First-principles data

vdW-DF2 predicts that Ag4PdCa (F-43m) has a volume of 22 Å^3/atom. r²SCAN+rVV10 predicts that TiSn3S3Se5 (P3m1) has a computed direct gap Eg,dir of 0.590 eV.